DFT results

We ran r2SCAN meta-GGA on orthorhombic GaAl2Ni3Gd3 (space group Amm2) and found that its density of states within about 0.4 eV of the Fermi level is 0.664 states/eV per atom, its spin polarisation near the Fermi level is 3.76 % and its largest spin moment on one atom is 6.891 μB.

We ran r²SCAN+SOC on the neutral Hf vacancy (next to 3 Hf, 1 Mo and 12 V) in monoclinic MoV8Hf3 (space group Cm) (36-atom cell) and found that its density of states within about 0.4 eV of the Fermi level is 1.304 states/eV per atom.

We ran HISS on substitutional Cd on the Au site in hexagonal CuAuBa (space group P-6m2) (1 in 8) (remark: doubtful) and found that its density of states within about 0.4 eV of the Fermi level is 0.356 states/eV per atom.

When cubic Al12Cr (space group Im-3) is calculated with rMS-RPBEl, the density of states within about 0.4 eV of the Fermi level is 0.383 states/eV per atom.